First-principles data

We ran optB86b-vdW on Zn2SnGeBi4 [I-4, #82] and found that its N(E) within ~0.2 eV of EF is 0.126 states/eV per atom.
When ZrSn [P4/mmm, #123] is calculated with PBEsol, the N(E) within ~0.2 eV of EF is 0.530 states/eV per atom, the isotropically averaged Drude plasma energy is 5.292 eV, the bare in-plane plasma frequency ωp,ab is 5.658 eV, the Drude ħω_p (c-axis component) is 4.470 eV, the product of resistivity and electron mean free path, averaged over directions is 12.69 10⁻¹⁶ Ω m² and the basal-plane ρλ is 11.38 10⁻¹⁶ Ω m².
When T′-La2CuO4 (+1% biaxial strain in the (110) plane) is calculated with r2SCAN, the N(E) within ~0.2 eV of EF is 0.108 states/eV per atom, the strain energy is 2.570 meV/atom and the direction-averaged in-plane stress σip (positive for tension) is 2.823 GPa.
We ran HSE06 on InCdAs2 [P2/m] and found that its N(E) within ~0.2 eV of EF is 0.330 states/eV per atom and its mean Fermi velocity ⟨vF⟩ is 7.905 10⁵ m/s.
We ran r2SCAN on SrMgSn3 [I-4m2] and found that its N(E) within ~0.2 eV of EF is 0.418 states/eV per atom.
When NiIn4 [Pm-3m] is calculated with r2SCAN, the N(E) within ~0.2 eV of EF is 0.508 states/eV per atom, the isotropically averaged Drude plasma energy is 6.611 eV and the product of resistivity and electron mean free path, averaged over directions is 10.66 10⁻¹⁶ Ω m².
When CrB-type NbB (+4.5% biaxial strain in the (010) plane) is calculated with OFR2, the N(E) within ~0.2 eV of EF is 0.235 states/eV per atom, the mean Fermi velocity ⟨vF⟩ is 5.105 10⁵ m/s, the strain energy is 80.69 meV/atom and the direction-averaged in-plane stress σip (positive for tension) is 23.66 GPa.
We ran PBEsol on Ni3Zn [P4/mmm, #123] and found that its N(E) within ~0.2 eV of EF is 1.290 states/eV per atom, its mean Fermi velocity ⟨vF⟩ is 2.239 10⁵ m/s, its DOS spin polarization near EF is -58.83 % and its highest spin moment of any atom is 0.480 μB.
We ran LDA on MgTaCo2 [P4/mmm, #123] (+0.8% biaxial strain in the (001) plane) and found that its N(E) within ~0.2 eV of EF is 0.925 states/eV per atom, its mean Fermi velocity ⟨vF⟩ is 2.538 10⁵ m/s, its DOS spin polarization near EF is 6.71 % and its highest spin moment of any atom is 0.157 μB.
We ran HSE06 on GeSi6C [R3m, #160] (+0.8% uniaxial strain along [1-100]) and found that its N(E) within ~0.2 eV of EF is 0.020 states/eV per atom, its strain energy is 0.595 meV/atom and its axial stress under uniaxial loading (tensile positive) is 1.339 GPa.
We ran r2SCAN+SOC on Pd2RhAl [P4/mmm] and found that its N(E) within ~0.2 eV of EF is 0.906 states/eV per atom.
We ran LDA on SrNiAuCd [R3m, #160] (on the lattice of SrNiAuZn) and found that its N(E) within ~0.2 eV of EF is 0.396 states/eV per atom and its mean Fermi velocity ⟨vF⟩ is 5.526 10⁵ m/s.
When GdSc4 [I4/mmm] is calculated with PBEsol (remark: not the ground state), the N(E) within ~0.2 eV of EF is 1.789 states/eV per atom, the DOS spin polarization near EF is -4.41 %, the Voigt–Reuss–Hill shear modulus is 23.49 GPa, the VRH Young's modulus is 60.90 GPa, the elastic modulus C11 is 90.84 GPa and the elastic modulus C12 is 16.85 GPa.
When Ti2Ge [I4/mcm] is calculated with LDA, the N(E) within ~0.2 eV of EF is 0.531 states/eV per atom.
We ran LDA on Pd3Si [Pm-3m, #221] (on the lattice of Ni3Si) and found that its N(E) within ~0.2 eV of EF is 0.240 states/eV per atom and its mean Fermi velocity ⟨vF⟩ is 3.570 10⁵ m/s.
When PdZn3N [Pm-3m] (on the lattice of PdCu3N) is calculated with HSE06, the N(E) within ~0.2 eV of EF is 0.278 states/eV per atom.
When Nb6MoPt [Pm-3, #200] is calculated with HSE06, the N(E) within ~0.2 eV of EF is 0.736 states/eV per atom.
When Sn3Se4Te2 [P-3m1, #164] (+1.6% uniaxial strain along [11-20], other dimensions held) is calculated with r2SCAN+D3(BJ), the N(E) within ~0.2 eV of EF is 0.132 states/eV per atom, the strain energy is 1.705 meV/atom and the axial stress under uniaxial loading (tensile positive) is 1.258 GPa.
We ran optB88-vdW on ordered ScGa0.5Al1.5 [Pmm2, #25] and found that its N(E) within ~0.2 eV of EF is 0.390 states/eV per atom.
When Si3C [P3m1, #156] (at 15 GPa) is calculated with HSE06, the N(E) within ~0.2 eV of EF is 0.236 states/eV per atom and the mean Fermi velocity ⟨vF⟩ is 7.063 10⁵ m/s.
When SrAl2GaGe [Imm2, #44] is calculated with HISS, the N(E) within ~0.2 eV of EF is 0.225 states/eV per atom.
We ran HISS on SnSeTe [P-3m1, #164] (+3% biaxial strain in the (0001) plane, other dimensions held) (remark: doubtful) and found that its N(E) within ~0.2 eV of EF is 0.397 states/eV per atom.
When Pd4Si [Cmmm] is calculated with vdW-DF, the N(E) within ~0.2 eV of EF is 0.407 states/eV per atom.
We ran SCAN on ZrNiSi [Imma] and found that its N(E) within ~0.2 eV of EF is 0.853 states/eV per atom.
We ran vdW-DF3-opt1 on LaZn3Si [P4mm, #99] and found that its N(E) within ~0.2 eV of EF is 0.327 states/eV per atom.
We ran MS2 on ScZrRuPt [F-43m, #216] (+2% biaxial strain in the (001) plane, other dimensions held) and found that its N(E) within ~0.2 eV of EF is 0.726 states/eV per atom, its mean Fermi velocity ⟨vF⟩ is 4.310 10⁵ m/s, its strain energy is 13.56 meV/atom and its direction-averaged in-plane stress σip (positive for tension) is 6.293 GPa.
We ran OFR2 on TaAgGa2 [P4/mmm, #123] and found that its N(E) within ~0.2 eV of EF is 0.271 states/eV per atom.
When MgZrIrCo [F-43m, #216] (-1.5% biaxial strain in the (110) plane) is calculated with PBEsol, the N(E) within ~0.2 eV of EF is 0.337 states/eV per atom, the mean Fermi velocity ⟨vF⟩ is 3.355 10⁵ m/s, the strain energy is 6.812 meV/atom and the direction-averaged in-plane stress σip (positive for tension) is -4.898 GPa.
We ran rMS-RPBEl on L21 NbRu2Al (-1.6% uniaxial strain along [001]) and found that its N(E) within ~0.2 eV of EF is 0.054 states/eV per atom, its strain energy is 4.439 meV/atom and its axial stress under uniaxial loading (tensile positive) is -5.947 GPa.
When PtGeSi [P4/nmm, #129] is calculated with TASK, the N(E) within ~0.2 eV of EF is 0.274 states/eV per atom.
When Zr2V3Cr [R-3m, #166] is calculated with PBEsol, the N(E) within ~0.2 eV of EF is 1.466 states/eV per atom, the Voigt–Reuss–Hill shear modulus is 28.82 GPa, the VRH Young's modulus is 81.60 GPa, the elastic modulus C11 is 194.5 GPa, the elastic modulus C12 is 129.7 GPa and the elastic modulus C13 is 149.6 GPa.
When B2 NiAl [Pm-3m, #221] is calculated with PBEsol, the N(E) within ~0.2 eV of EF is 0.412 states/eV per atom and the mean Fermi velocity ⟨vF⟩ is 7.034 10⁵ m/s.